First-principles data

Within one-shot HSE06 on r2SCAN+rVV10 orbitals and geometries, a substrate-free HfO2 film 6 cation layers thick, cut parallel to the (100) plane of the antipolar Pbca crystal (H2O adsorbed on both surfaces at 2 per 26 Å² each, indexed to lattice parameters 10.0, 5.2 and 5.0 Å) (remark: not checked against measurements; sensitive to the arrangement of H; the k-mesh can miss a band edge) is found to have an electron affinity (from the bulk band edge, mean of both faces) of 1.96 eV.
Within one-shot HSE06 on r2SCAN+rVV10 orbitals and geometries, a free-standing (111) slab of polar orthorhombic (Pca21) ZrO2 with 5 cation layers (polar axis [001], coverage of 1 H2O per 46 Å² on each face, with 1 H⁺ per 46 Å² shifted from the positive face to the negative face) (remark: not checked against measurements; sensitive to the arrangement of H; the k-mesh can miss a band edge) is found to have an electron affinity (from the bulk band edge, polarization's positive face) of 1.99 eV and an electron affinity (from the bulk band edge, polarization's negative face) of 1.97 eV.
Within r2SCAN+rVV10, a free-standing (111) film of 5 cation layers cut from polar orthorhombic (Pca21) Hf0.5Zr0.5O2 (polar axis c, Hf and Zr in alternate planes, with 1 × (O²⁻ added on the positive face and O²⁻ taken off on the negative face) per 45 Å² cell) (remark: not checked against measurements; it may have no barrier to the lower form; only metastable; the k-mesh can miss a band edge) is found to have an electron affinity (from the bulk band edge, polarization's positive face) of 4.04 eV and an electron affinity (from the bulk band edge, polarization's negative face) of 1.09 eV.